{"compound": "ordered In0.375Ga0.375Al0.25N", "space_group": "Pm", "system": "neutral N vacancy (site 2 of 8), 32-atom cell, from the pure elements", "method": "r²SCAN+D3(BJ)-ATM", "remark": "doubtful: it includes the strain energy of another functional's geometry", "formation energy [eV]": 3.57}
{"compound": "intermetallic Sc2Zr3Zn2", "space_group": "R3m", "method": "DFT (PBEsol)", "volume [Å³ per atom]": 20.0}
{"compound": "barium indium vanadium fluoride (BaInVF6)", "space_group": "P3m1", "system": "neutral interstitial He atom, 27-atom cell", "method": "r²SCAN0", "calculated widest gap near the Fermi level [eV]": 4.109, "calculated gap between filled and empty levels [eV]": 4.109, "net spin moment of the cell [μB]": 6, "largest spin moment on one atom [μB]": 1.866}
{"compound": "HfTi2C", "space_group": "Cmmm", "method": "PET-MAD-S 1.6 (machine-learned potential)", "formation energy [eV per atom]": -0.56}
{"compound": "intermetallic Hf2RhZn", "space_group": "P4/mmm", "method": "r2SCAN meta-GGA", "formation energy [eV per atom]": -0.55}
{"compound": "RhPtCu2", "space_group": "R3m", "system": "(11-20) surface, 8.0 Å film", "method": "DFT (PBEsol)", "surface energy [J/m²]": 2.26}
{"compound": "intermetallic Y3RuAl3Sn2", "space_group": "P-62m", "method": "r2SCAN meta-GGA", "formation energy [eV per atom]": -0.76}
{"compound": "LaYIrGa", "system": "(010) film, about 10 Å thick (on the ordered crystal's own axes)", "method": "DFT (PBEsol)", "lattice constant a [Å]": 4.352, "lattice constant b [Å]": 10.32, "mean distance to the nearest neighbour [Å]": 2.706, "height between the outermost atoms [Å]": 8.472}
{"compound": "Ti4Ru5Sn", "space_group": "P4/mmm", "system": "(110) surface, 8.7 Å film", "method": "r2SCAN meta-GGA", "mean distance to the nearest neighbour [Å]": 2.566, "distance between the film's outermost nuclei [Å]": 7.509, "shortest distance between two atoms [Å]": 2.519}
{"compound": "δ′-niobium nitride", "system": "Ga atom occupying a Nb lattice site, 1 in 24", "method": "AM05", "density of states within about 0.4 eV of the Fermi level [states/eV per atom]": 0.257}
{"compound": "BiAs7Se12", "space_group": "Pm", "method": "r2SCAN meta-GGA", "electron effective mass [electron masses]": 0.30}
{"compound": "intermetallic ScAg2In4", "space_group": "P4/mmm", "method": "r²SCAN-L", "density of states within about 0.4 eV of the Fermi level [states/eV per atom]": 0.373}
{"compound": "cadmium manganese bromide (CdMn2Br6)", "space_group": "C2/m", "method": "rev-vdW-DF2", "formation energy [eV per atom]": -1.00}
{"compound": "intermetallic NbW2Mo", "space_group": "Immm", "system": "(010) face, 6.7 Å film", "method": "AM05", "work function [eV]": 4.40}
{"compound": "zirconium vanadium telluride (ZrVTe4)", "system": "neutral Te vacancy (next to 1 V and 2 Zr) in a sheet, 36-atom cell", "method": "HSE06 hybrid DFT", "remark": "doubtful", "work function [eV]": 5.39}
{"compound": "zirconium vanadium nitride (ZrV3N4)", "space_group": "Pm-3m", "method": "DFT (PBEsol)", "reflectance at 589 nm [%]": 62.45, "refractive index at 589 nm": 1.119, "extinction coefficient at 589 nm": 2.726, "refractive index at 193 nm": 1.789, "extinction coefficient at 193 nm": 1.962}